Simulation summary

* HfI3 (hafnium(III) iodide) (P63/mcm, no. 193), r2SCAN structure: r2SCAN + Boltzmann transport with a constant relaxation time (remark: this method missed its lab check on Hall coefficients for a constant mean free path; without dispersion, so weakly bound layers or chains may lie too far apart; so anisotropic that a polycrystal's value can lie far from the mean) ordinary RH (B ∥ a, B → 0, 295 K) -1.72 ×10⁻¹⁰ m³/C, ordinary weak-field Hall coefficient at 295 K with the field along the c axis (negative for electron-like carriers) -175 ×10⁻¹⁰ m³/C, directionally averaged low-field Hall coefficient R0 at T = 295 K -59.5 ×10⁻¹⁰ m³/C
* a single Ir adatom on W(211): transition-state theory on PBEsol (remark: the same calculation in r2SCAN+rVV10 missed its lab check on barriers; the search for paths was incomplete; a saddle lies slightly off the traced path) per-path rate constant for hopping in the direction with the second-lowest barrier at 25 °C 4.2e-16 s⁻¹, per-path rate constant for hopping in the direction with the second-lowest barrier at 100 °C 1.3e-10 s⁻¹, per-path rate constant for hopping in the direction with the second-lowest barrier at 250 °C 0.00026 s⁻¹, per-path rate constant for hopping in the direction with the second-lowest barrier at 400 °C 0.77 s⁻¹